DD-RSH-CAM predicts that a gold interstitial in wurtzite cadmium selenide in P6₃mc, No. 186 has a nearest-neighbour Au–Se distance, charge state +1 of 2.40 Å.